Computed values

compound  symmetry  case  method  result
hexagonal UNi6Ge6  P6/mmm, No. 191  -  SevenNet-l3i5 (machine-learned potential)  lowest optical phonon frequency at Γ (imaginary shown as negative) -56.65 cm-1
orthorhombic IrCuC4  Cmmm, No. 65  same cell size and shape as IrCuO4  PBEsol+SOC  density of electronic states g(E) within roughly 0.2 eV on either side of the Fermi level 0.398 states/eV per atom
orthorhombic Mg4SeSTe2  Aem2, No. 39  -  HSE06  electron effective mass m* 0.21 m_e
monoclinic CrRh2Te4  C2/m, No. 12  -  r2SCAN  density of electronic states g(E) within roughly 0.2 eV on either side of the Fermi level 0.421 states/eV per atom; DOS spin polarization near E_F 27.59 %; largest local magnetic moment (spin contribution) 3.481 μ_B